| Compound | Space group | Case | Functional | Remark | Calculated energy gap [eV] | observed |
|---|---|---|---|---|---|---|
| griceite (lithium fluoride) | - | pressurized to 5 GPa | GW (G0W0@PBE) | - | 14.21 | LiF (Fm-3m) at ambient pressure: band gap 13.7 eV (single crystal, optical absorption) |
| δ-Pd<sub>2</sub>Al<sub>3</sub> | - | - | DFT-PBEsol | - | 0.00 | - |
| α-trimagnesium diantimonide | - | pressurized to 1 GPa | DFT-PBEsol | doubtful: the gap is so narrow that the bands may be crossed or inverted | 0.14 | Mg3Sb2 (α, P-3m1) at ambient pressure: band gap 0.82 eV (298 K) |
| TaSiC2 | P-4m2 | - | DFT-PBEsol | - | 0.00 | - |
| L12 PdCu<sub>3</sub> | - | - | vdW-DF-cx | - | 0.00 | PdCu3 (Fm-3m): band gap 0 eV (a metal, no gap) |
| hexagonal lanthanum oxysulphide | - | pressurized to 4 GPa | DFT (LDA) | - | 2.95 | - |
| ZnGa<sub>2</sub>Se<sub>4</sub> (zinc selenogallate) | I-4, #82 | at the lattice parameters of ZnGa<sub>2</sub>S<sub>4</sub> | DFT-PBE | - | 1.68 | unstrained ZnGa2Se4 (defect chalcopyrite, I-4): band gap 2.2 eV (298 K, approximate) |
| Zn<sub>2</sub>STe | P-4m2, #115 | +1.5% biaxial strain parallel to (001) | PBEsol+D3(BJ)+U | - | 1.15 | unstrained ZnS0.5Te0.5 (alloy): band gap 2.36 eV |